First-principles data

clean bixbyite In2O3(111) surface, surface In atom (bonded to 5 O, and to Cl of the adsorbate; 0.8 Å below the adsorbate-free surface's top heavy atom; one of 2 alike) beside reacted SiHCl3 (split into Cl2HSi (on O) and Cl (on In)), adsorbed at an areal density of 0.56/nm² | r2SCAN+rVV10 (remark: other products may be lower) | shortest bond length In-O 2.13 Å | longest bond length In-O 2.31 Å | bond length In-Cl (to the adsorbate) 2.71 Å